diamond cubic silicon, Co interstitial (Co$_\text{i}$), charge +1, spin 1, about Td symmetry, nucleus: Co with 10 Si at 2.42 to 2.74 Å, part of the defect and with the most spin
functional: HSE06 hybrid DFT
net spin on the atom (in its Voronoi cell): 1.807 electrons
net s spin on the atom (in its PAW sphere): 0.009 electrons
net p spin on the atom (in its PAW sphere): 0.009 electrons
net d spin on the atom (in its PAW sphere): 1.795 electrons